[DFT (PBEsol)] zinc-blende indium phosphide in F-43m, C interstitial defect (C_i), charge state +2 (remark: from a small supercell, whose images affect the defect strongly): distance from C to P (the nearest P) = 1.61 Å, stretching force constant between C and P (the nearest P) = 39.8 eV/Å², distance from C to In (the nearest In) = 2.26 Å, stretching force constant between C and In (the nearest In) = 6.9 eV/Å², distance from C to In (the 2nd to 4th nearest In) = 3.08 Å, stretching force constant between C and In (the 2nd to 4th nearest In) = -0.2 eV/Å²